(01$\bar{1}$2)-oriented InF$_3$ surface, reaction In* + 3 F* + 2 CH3SH(g) → In vacancy + InF(SCH3)2(g) + 2 HF(g) at a top In atom (originally bonded to 6 F), 1.17 nm² supercell / HSE06-D3(BJ)//r2SCAN+rVV10 (remark: r2SCAN+rVV10 missed its lab check on which materials etch) / overall energy of reaction per atom etched: 3.83 eV
(10$\bar{1}$4)-oriented MnCl$_2$ surface, reaction Mn* + 2 Cl* + 2 THF(g) → Mn vacancy + MnCl2(THF)2(g) at a top Mn atom (originally bonded to 5 Cl), 1.58 nm² supercell / RPBE//r2SCAN+rVV10 (remark: not checked against measurements) / overall energy of reaction per atom etched: 0.18 eV